Simulation summary

| Crystal | Symmetry | Case | Theory | Result |
|---|---|---|---|---|
| KRbH₂I₄ | I422, No. 97 | +3% [100] uniaxial strain, lateral dimensions fixed | HSE06 | average nearest-neighbour interatomic distance 2.382 Å; shortest bond length from K to its first coordination sphere 3.764 Å; longest K bond length in the first coordination shell 3.899 Å |
| SnLi₇ | P1̄, No. 2 | at the lattice parameters of Li₇Al | r2SCAN | average nearest-neighbour interatomic distance 2.847 Å; mean bond length between the Sn site and its 12 nearest neighbours 2.928 Å |
| C7H9NO2Se | P1 | +2.4% uniaxial strain along [001], other dimensions held | HSE06+D3 | average nearest-neighbour interatomic distance 1.187 Å; shortest bond length from N to its first coordination sphere 1.022 Å; longest N bond length in the first coordination shell 1.026 Å |
| C40 TiSi2 | P6222 | +2% biaxial strain in the (10-10) plane, other dimensions held | r2SCAN | average nearest-neighbour interatomic distance 2.607 Å; shortest bond length from Si to its first coordination sphere 2.595 Å; longest Si bond length in the first coordination shell 2.812 Å |